DFT results

crystal; symmetry; theory; atomic volume [Å^3/atom]
BaCu2Si (barium copper silicide); R3m; DFT-r2SCAN; 21.6